At the r²SCAN+rVV10 level, In4LiCl5 (space group I4/m) shows an average electron effective mass of 0.28 m_e. According to r²SCAN, KCsPoO3 (space group P-3m1) has an average electron effective mass of 1.40 m_e. According to r²SCAN, ordered NaSn0.5Ge0.5O2 (space group Pmn21) has an average electron effective mass of 0.68 m_e. According to r²SCAN+U, ZnFe(CO3)2 (space group P-1) has an average electron effective mass of 5.30 m_e. According to r²SCAN+U, ULi7O6 (space group R3) has an average electron effective mass of 4.10 m_e. According to r²SCAN+rVV10, NaBi2PaS6 (space group R3) has an average electron effective mass of 14.00 m_e. At the r²SCAN level, SnNa2GeO5 (space group P4/nmm) shows an average electron effective mass of 0.34 m_e. According to r²SCAN+rVV10, 2H-lanthanum dibromide (space group P63/mmc) has an average electron effective mass of 3.20 m_e. At the r²SCAN+rVV10 level, TmTbK2Te4 (space group P2/m) shows an average electron effective mass of 0.50 m_e. At the r²SCAN+rVV10 level, C4H14Cl2N2OV (space group C2/c) shows an average electron effective mass of 24.00 m_e. At the r²SCAN level, YAgW2O8 (space group P-1) shows an average electron effective mass of 1.90 m_e. According to r²SCAN+U, Ni6OF11 (space group Amm2) has an average electron effective mass of 8.30 m_e.